Calculated properties

RhIr4 [I4/m]
functional: DFT (r2SCAN)
shear modulus: 224 GPa
Young's modulus: 556 GPa

CoNiSb6 [C2/m]
functional: DFT (r2SCAN)
formation energy: -0.13 eV per atom

V4Ge2C [P-62m]
functional: DFT (r2SCAN)
net magnetic moment: 0.00 μB per atom

ErO(NO3) [Aem2]
functional: r2SCAN+rVV10
volume: 11.7 Å³ per atom

CaMgPd [Pnma], (210) facet
functional: DFT (r2SCAN)
surface energy: 0.83 J/m²

V6CoIr [Pm-3], (111) surface
functional: DFT (r2SCAN)
work function: 3.90 eV

BaSn3O4 [P-62c], interstitial Ag
functional: the study of a defect (r2SCAN, against HSE06's band edges)
defect's formation energy in mid-gap, under the growth that favours it: 1.28 eV
interstitial's formation energy in mid-gap, from its element: 1.28 eV

Ag3BiTe4 [C2/m], (40-1) facet
functional: r2SCAN+rVV10
surface energy: 0.40 J/m²

FeNi5Al2 [Cmmm], elements: metals
functional: DFT (r2SCAN)
energy of the cheapest swap of two unlike atoms: 0.12 eV

zinc-blende gallium bismuthide, (110) facet
functional: RPBE
remark: relaxed again to a volume 10% larger than its try's
adsorption energy of CO by RPBE: -0.10 eV
adsorption energy of COOH by RPBE: 0.30 eV
adsorption energy of CO less that of COOH by RPBE: -0.40 eV

TaZnAl [Amm2], (100) surface
functional: DFT (r2SCAN)
adsorption energy of F by r2SCAN: -2.49 eV

CaFe2O(AsO4)2 [Pnma]
functional: r2SCAN+U
bulk modulus: 77 GPa

ScMgAl2 [P4/mmm]
functional: DFT (r2SCAN)
shear modulus: 66 GPa
Young's modulus: 153 GPa

Sc4HgS2 [Cmcm]
functional: r2SCAN+rVV10
formation energy: -1.44 eV per atom

Hf7ZrO16 [P-1], neutral oxygen vacancy, in the oxygen-rich limit
functional: DFT (r2SCAN)
formation energy: 6.68 eV

CaLa4N4 [I4/m], (101) facet
functional: DFT (r2SCAN)
work function: 2.47 eV